Calculated properties

PBEsol gives a perovskite-type SrTiO3/SrHfO3 superlattice with (110) interfaces (2/2 superlattice, fully relaxed, space group Pc, pseudocubic axes with a ≤ b) (remark: not checked against measurements; omits the quantum motion that keeps real SrTiO3 non-polar) an average polar displacement of Ti along a of 0.006 Å, a mean Ti polar displacement along the b axis of 0.006 Å and an average Ti polar off-centering along c of 0.150 Å.
harmonic transition-state theory on r2SCAN+rVV10//rev-vdW-DF2 predicts that the reaction Ru(C2H5)Cp(CO)2* → Ru(CH3CH)Cp(CO)2* + H* on Ru(0001) precovered with 5.0 C2H5 per nm² (1.59 nm² cell) (remark: the same calculation in rev-vdW-DF2 missed its lab check on clean surfaces' barriers; the layer rearranges into a higher form than its reference, and a lower one may exist; the search may have missed a lower arrangement of the layer; any barrier to entering the layer is left out; may be too fast, as any rise to the separated fragments isn't counted) has a log10 of the reactive sticking coefficient at 300 °C, neglecting site blocking by the layer of 0.0.
binary-encounter-Bethe (BEB) theory on G0W0 levels//ωB97X-D3(BJ) gives gaseous InCl(OH2) (name: aquachloroindium) (remark: not checked against measurements) a ⟨σ_ion v⟩ for Maxwellian electrons at kT_e = 2 eV of 4.5e-16 m³/s, a ⟨σ_ion v⟩ for Maxwellian electrons at kT_e = 3 eV of 3.2e-15 m³/s, a ⟨σ_ion v⟩ for Maxwellian electrons at kT_e = 5 eV of 1.8e-14 m³/s and a ⟨σ_ion v⟩ for Maxwellian electrons at kT_e = 10 eV of 8.3e-14 m³/s.
optB88-vdW on rev-vdW-DF2 geometries predicts that an ordered monolayer of the alkyne C6H10 (R-C≡CH → RCC* + ½ H2, R = butyl) on bare Pt(111) substrate (coverage 4.28 molecules nm⁻², 2 per surface cell) (remark: not checked against measurements; includes a rearrangement of the surface) has a per-molecule reaction energy ΔEr (from the uncoated surface and gaseous reactant, ΔEr < 0 favorable) of -1.50 eV.
HSE06-D3(BJ)//r2SCAN+rVV10 with a ωB97M-V cluster correction predicts that the etch step (*O)2Si(OH)2 + H2O(g) + H2O(g) → (*O)Si(OH)3 + *OH + H2O(g) (H2O breaking the Si-O back bond, with a second H2O as the proton's relay; once the site has reacted with 1 H2O) on amorphous SiO2 surface with 1.4 free OH/nm² (at the silicon atom originally bound to oxygen at 1.61, 1.62, 1.63 and 1.63 Å, with the 1.63 Å bond being cleaved, 1.45 nm² slab model) (remark: r2SCAN+rVV10 missed its lab check on barriers; one patch of a glass that a learned potential made; one site of one small amorphous model; the barrier may be largely the molecule's release from another site; the surface is metastable, as it has a lower form) has a forward barrier from the adsorbed state of 0.92 eV, a transition-state energy relative to the separated reactants of -0.28 eV and a ΔE‡_rev (adsorbed products → TS) of 0.28 eV.
HSE06-D3(BJ)//r2SCAN+rVV10 gives the etch step (*N)Si(OH)3 + H2O(g) → *NH + Si(OH)4(g) (H2O breaking the last Si-N back bond, with a neighbouring group of the surface as the proton's relay; once the site has reacted with 2 H2O) on β-Si3N4(0001) surface with 6.0 NH2 groups and 6.0 NH groups per nm² (1.50 nm² surface cell) (remark: r2SCAN+rVV10 missed its lab check on barriers; a lower path may exist) a forward barrier from the adsorbed state of 1.86 eV, a transition-state energy relative to the separated reactants of 1.27 eV and a ΔE‡_rev (adsorbed products → TS) of 2.41 eV.
transition-state theory on r2SCAN+rVV10 predicts that one Kr atom in amorphous Ga2O3 network (at one cell's bottleneck, in a ring of 6 Ga and 6 O atoms, centred 1.96 Å from the nearest atom of the undisturbed glass, closest contact Kr to O 2.52 Å) (remark: not checked against measurements; a learned potential made the glass; bonds of the glass change; the barrier is only a lower bound for its path; a lower path may be missing; uncertain by an order of magnitude or more; a real film may be far more permeable) has a base-10 logarithm of the gas permeability of that cell in mol/(m·s·Pa) at 25 °C in the dilute limit of -94.2, a base-10 logarithm of the gas permeability of that cell in mol/(m·s·Pa) at 200 °C in the dilute limit of -64.8 and a base-10 logarithm of the gas permeability of that cell in mol/(m·s·Pa) at 400 °C in the dilute limit of -49.8.
r2SCAN+rVV10 gives halite-structured Al0.75Sc0.25N with a cation-site Hf occupancy of 2.08% and an anion-site C occupancy of 2.08% (zero external stress, random alloy modelled by one Al35Sc12HfCN47 SQS) a volume/cation of 18.37 Å³.
HSE06 on r2SCAN geometries predicts that an H atom (neighbours In at 1.84 Å (which has 5 O), In at 1.93 Å (5 O); nearest O at 2.47 and 2.53 Å) at interstitial H (charge -1; as H on metal; nearest metals In at 1.8 Å, In at 1.9 Å, Ga at 2.9 Å, Ga at 3.0 Å and Ga at 3.1 Å) in amorphous In-Ga-Zn oxide (In:Ga:Zn = 3:2:1) (remark: such values missed their lab check, which had only other elements; a learned potential made the glass; usually not the lowest form at this charge; includes a lasting rearrangement of the glass) has an electric quadrupole coupling constant C_Q of the ²H nucleus of 0.069 MHz and a η (EFG) of 0.16.
r2SCAN predicts that vacancy-mediated manganese diffusion in vanadium nitride (VN) (space group P-6m2) (on the N sublattice, in a pair with one N vacancy) (remark: this method missed its lab check; a lower path may be missing) has an activation energy for diffusion with a frozen-in vacancy concentration of 2.88 eV.
rev-vdW-DF2 gives the band of the antisymmetric deformation of CH3 bonded to N (the higher in wavenumber of 2 such; 2 modes per cell) at the reacting site before the step NMe2* → NMe* + CH3* (earlier: NMe2 is adsorbed alone) on adsorbate-free Mo(110) (cell area 1.1 nm²) (remark: not checked against measurements) a surface-normal component of the infrared intensity per cell of 7.0 km/mol.
r2SCAN gives a complex of barium at the hafnium position and fluorine in an interstitial position in m-hafnium oxide (q = -3, 3-fold coordinated O site, host O–Hf bond lengths 2.04–2.14 Å) a q_Bader(O) for one atom 3.0 Å from the defect center (higher of 2 distinct values at this distance) of -1.27 e, a Bader charge on a single O atom at 3.1 Å from the defect centre of -1.34 e, a Bader charge on a single O atom at 3.2 Å from the defect centre of -1.33 e, a Bader charge on a single O atom at 3.3 Å from the defect centre of -1.26 e, a Bader charge on a single O atom at 3.5 Å from the defect centre of -1.35 e and a Bader charge on a single Hf atom at 3.5 Å from the defect centre of 2.66 e.